First-principles data

crystal; space group; case; method; remark; result
SnSi3; P-4m2; +2% biaxial strain in the (110) plane; HSE06; -; computed bandgap 0.60 eV
Ga5InN6; P3m1; +1% biaxial strain in the (0001) plane, other dimensions held; r²SCAN; -; computed bandgap 1.16 eV
Th2BiPTe2; P-4m2; -; SevenNet-0 (machine-learned potential); -; volume 28.8 Å3/atom
Fe2Co4PbSi; R-3m; -; MACE-MPA-0 (machine-learned potential); without LO-TO splitting; highest Γ-point phonon frequency 379 cm^-1